[HSE06 ΔSCF on r2SCAN+rVV10 geometries] hydroxylated monoclinic HfO2(-111) surface (2.3 terminal OH/nm², 2.3 bridging OH/nm²), C atom (in C7H9Ru; bonded to H, 2 C and Ru; one of 4 alike) of the adsorbed product of the step O-H* + Ru(EtCp)2 → O-Ru(EtCp)* + EtCpH, adsorbate coverage of 0.76 per nm² (remark: its lab check passed, but had no case like this; the product may have lower forms): core-level C 1s binding energy (from the vacuum level of the adsorbate-free surface, calibrated to one measured line) = 289.89 eV
[HSE06 on r2SCAN geometries] amorphous In-Zn-O with In:Zn = 1:3, Zn atom (bonded to 4 O; 3.12 Å from the defect) at an O vacancy (charge 0; the missing O was bonded to 1 In and 3 Zn; nearest metals Zn at 1.8 Å, Zn at 1.8 Å, Zn at 1.8 Å, In at 2.2 Å and Zn at 3.1 Å) (remark: such values missed their lab check; a learned potential made the glass; includes a lasting rearrangement of the glass): quadrupole coupling C_Q of ⁶⁷Zn = 11.1 MHz
[r2SCAN+rVV10] bare AlN (10-10) substrate, C atom (in CHO2; bonded to H and 2 O) of reacted HCOOH (split into CHO2 (on Al) and H (on N)), adsorbate coverage of 1.08 per nm² (remark: other products may be lower): bond length C-H = 1.10 Å, shortest bond length C-O = 1.25 Å, longest bond length C-O = 1.27 Å, height above the adsorbate-free surface's top heavy atom = 2.3 Å
[r2SCAN with HSE06 band edges] zinc blende AlP, B atom occupying an Al lattice site, dopant-favourable growth limit, (Δμ_B, Δμ_Al) = (-0.26, -0.79) eV with respect to the elements (remark: the defect may not keep this charge in a larger cell; not checked against measurements): formation energy with Fermi level at valence band top (charge -1) = 4.40 eV